formula & symmetry & case & method & result \\
\hline
PbCaS2 & R-3m & - & WC & calculated direct gap E$_g$,dir 1.707 eV \\
AgTlS & Pnma & - & hybrid DFT (HSE06) & calculated direct gap E$_g$,dir 1.097 eV \\
Sc$_3$Se & Cmcm & - & DFT (r2SCAN) & DOS within ~0.2 eV of E$_F$ 0.978 states/eV per atom; isotropic shear modulus μ (Hill approximation) 43.33 GPa; VRH Young's modulus 108.5 GPa; Poisson's ratio ν$_H$ in the Hill approximation 0.252; aggregate compressional wave velocity V$_P$ 5.607 km s⁻¹; polycrystalline transverse sound velocity 3.231 km s⁻¹ \\
Y$_2$Ga$_2$AlSb$_5$ & R3m & - & DFT (r2SCAN) & effective mass of electrons 0.08 mₑ \\
AuSnSb & P3m1 & - & DFT (PBEsol) & minimum optical phonon frequency ω$_{min}$ at the Γ point (imaginary modes negative) 93.57 cm-1 \\
VSi & Pnma & at the lattice parameters of TiSi & PET-OMAD-S (machine-learned potential) & minimum optical phonon frequency ω$_{min}$ at the Γ point (imaginary modes negative) 164.5 cm-1 \\
kesterite Ag$_2$ZnSnTe$_4$ & - & +2.25% biaxial strain parallel to (001), zero out-of-plane strain & DFT (PBEsol) & strain energy per atom 9.293 meV atom⁻¹; avg. in-plane stress (+ = tension) 2.023 GPa \\
NaLi2TaO4 & C2/m & - & r²SCAN+D3(BJ)-ATM & highest Γ-point phonon frequency of the simulation cell 738.4 cm-1 \\